Simulation summary

[r2SCAN ΔSCF on r2SCAN+rVV10 geometries] bare m-HfO2(-111) surface, surface Hf atom (bonded to 6 O, and to O of the adsorbate; 1.1 Å below the adsorbate-free surface's top heavy atom) beside reacted SOCl2 (split into ClOS (on Hf and O) and Cl (on Hf)), coverage 0.76 per nm² (remark: its lab check passed, but had no case like this; its calibration, in a metal, may not carry over; other products may be lower; less sure for a transition metal in a compound): BE(Hf 4f7/2) relative to E_vac of the surface prior to adsorption (single-line experimental calibration) = 21.80 eV